Calculated properties

r2SCAN+rVV10 run on wurtzite Al0.75Sc0.25N with Be on 18.8% of the cation sites and compensating vacancies on 6.25% of the N sites, stress-free, one quasi-random Al27Sc12Be9N45 cell finished: average Born effective charge of N perpendicular to the c axis = -2.67 e, average Born effective charge of N along the c axis = -2.86 e